{"compound": "Ag3SbTe4", "space_group": "C2/m, No. 12", "method": "HSE12", "calculated band gap [eV]": 0.0}
{"compound": "LuH2Br", "space_group": "R-3m", "method": "rVV10", "bulk modulus K [GPa]": 43}
{"compound": "In2Al3GaP6", "space_group": "P1", "method": "SCAN+rVV10", "mean atomic volume [Å³/atom]": 22}
{"compound": "ZrTi2N3", "space_group": "P4/nmm", "method": "r2SCAN+SOC", "formation energy from the elements [eV atom⁻¹]": -1.9}